Simulation summary

Nb<sub>2</sub>CoRu<sub>3</sub> (Cmmm) by PET-OMat-S (machine-learned potential) -> energy of formation -0.15 eV/atom